- TaZrHfSi₆ (space group #3), neutral Zr vacancy, 36-atom simulation cell: r2SCAN mean outward shift of the defect site's first shell of neighbours -0.060 Å, largest shift of a host atom 0.150 Å
- InCdSbSe (space group #160): PET-OMat-S (machine-learned potential) volume 33 Å³ per atom
- ZrScPSe (space group #160), neutral Se vacancy, 52-atom simulation cell: r2SCAN density of states within about 0.4 eV of the Fermi level 0.369 states/eV per atom
- L12 Cu₃Au (space group #221), Cu-site Ga, 1 in every 24 substituted: AM05 (remark: doubtful) density of states within about 0.4 eV of the Fermi level 0.302 states/eV per atom
- Nb2GaC MAX phase (space group P63/mmc), Si substituting for C, 1 in 8: r2SCAN substitution energy 3.3 eV
- Pb₇S₅Se₂ (space group #139), neutral Pb on the Se site, pure-element reservoirs, 28-atom supercell: PET-OMAD-S (machine-learned potential) formation energy 1.9 eV
- Cs₂GeCl₅Br (space group #107): MS1 (remark: doubtful: it includes the strain energy of another functional's geometry) formation energy -1.5 eV per atom
- LaKSiS₄ (space group #4), K-site Ca, 1 in every 4 substituted: HSE06 calculated widest gap near the Fermi level 3.270 eV, calculated gap between filled and empty levels 0.000 eV